Calculated properties

HSE12s gives PbAg2Se2 (space group I4/mmm) an E_onset (α = 10 μm⁻¹) of 1.454 eV, an optical reflectivity at a wavelength of 589 nm of 42.63 %, an index of refraction n for 589 nm light of 4.184, an extinction coefficient k at 589 nm of 1.516, an index of refraction n for 193 nm light of 1.521 and an extinction coefficient k at 193 nm of 1.575.
r2SCAN predicts that K2Na2SSe (space group P4mm) has an E_onset (α = 10 μm⁻¹) of 3.991 eV, an optical reflectivity at a wavelength of 589 nm of 11.24 %, an index of refraction n for 589 nm light of 2.009, an extinction coefficient k at 589 nm of 0.000, an index of refraction n for 193 nm light of 1.719 and an extinction coefficient k at 193 nm of 1.397.
r2SCAN+D3(BJ) predicts that Li2SrPbSb2 (space group P-3m1) has an E_onset (α = 10 μm⁻¹) of 1.237 eV, an optical reflectivity at a wavelength of 589 nm of 55.99 %, an index of refraction n for 589 nm light of 4.544, an extinction coefficient k at 589 nm of 3.250, an index of refraction n for 193 nm light of 0.984 and an extinction coefficient k at 193 nm of 1.991.
r2SCAN gives LuSeCl (space group F-43m) an E_onset (α = 10 μm⁻¹) of 3.650 eV, an optical reflectivity at a wavelength of 589 nm of 18.76 %, an index of refraction n for 589 nm light of 2.528, an extinction coefficient k at 589 nm of 0.000, an index of refraction n for 193 nm light of 2.192 and an extinction coefficient k at 193 nm of 1.457.
DD-RSH-CAM gives double perovskite Sr2AlNbO6 an E_onset (α = 10 μm⁻¹) of 6.407 eV, an optical reflectivity at a wavelength of 589 nm of 10.63 %, an index of refraction n for 589 nm light of 1.968, an extinction coefficient k at 589 nm of 0.000, an index of refraction n for 193 nm light of 2.778 and an extinction coefficient k at 193 nm of 0.157.
Experimentally, SnSe2 (P-3m1) has a refractive index of 3.26 (in the basal plane). HISS+SOC gives CdI2-type SnSe2 an E_onset (α = 10 μm⁻¹) of 2.271 eV, an optical reflectivity at a wavelength of 589 nm of 32.52 %, an index of refraction n for 589 nm light of 3.647, an extinction coefficient k at 589 nm of 0.151, an index of refraction n for 193 nm light of 2.304 and an extinction coefficient k at 193 nm of 2.668.
PBEsol predicts that Cs2OsZnC6N6 (space group Fm-3m) has an E_onset (α = 10 μm⁻¹) of 4.425 eV, an optical reflectivity at a wavelength of 589 nm of 10.70 %, an index of refraction n for 589 nm light of 1.972, an extinction coefficient k at 589 nm of 0.000, an index of refraction n for 193 nm light of 1.801 and an extinction coefficient k at 193 nm of 0.337.
HSE06 gives YLiO2 (space group R-3m) an E_onset (α = 10 μm⁻¹) of 5.861 eV, an optical reflectivity at a wavelength of 589 nm of 7.255 %, an index of refraction n for 589 nm light of 1.737, an extinction coefficient k at 589 nm of 0.000, an index of refraction n for 193 nm light of 2.137 and an extinction coefficient k at 193 nm of 0.491.
M06-SX predicts that AgNbO3 (space group P4mm) has an E_onset (α = 10 μm⁻¹) of 4.702 eV, an optical reflectivity at a wavelength of 589 nm of 15.45 %, an index of refraction n for 589 nm light of 2.295, an extinction coefficient k at 589 nm of 0.000, an index of refraction n for 193 nm light of 2.839 and an extinction coefficient k at 193 nm of 1.187.
HSE06 gives LiSrP (space group P63/mmc) an E_onset (α = 10 μm⁻¹) of 3.007 eV, an optical reflectivity at a wavelength of 589 nm of 24.73 %, an index of refraction n for 589 nm light of 2.979, an extinction coefficient k at 589 nm of 0.003, an index of refraction n for 193 nm light of 1.699 and an extinction coefficient k at 193 nm of 1.599.
mTASK predicts that CaMg2NAs (space group P4/mmm) has an E_onset (α = 10 μm⁻¹) of 2.666 eV, an optical reflectivity at a wavelength of 589 nm of 23.48 %, an index of refraction n for 589 nm light of 2.861, an extinction coefficient k at 589 nm of 0.216, an index of refraction n for 193 nm light of 1.968 and an extinction coefficient k at 193 nm of 1.856.
r2SCAN predicts that CaHfIrAl (space group F-43m) has an E_onset (α = 10 μm⁻¹) of 1.920 eV, an optical reflectivity at a wavelength of 589 nm of 61.21 %, an index of refraction n for 589 nm light of 7.287, an extinction coefficient k at 589 nm of 2.542, an index of refraction n for 193 nm light of 1.297 and an extinction coefficient k at 193 nm of 2.121.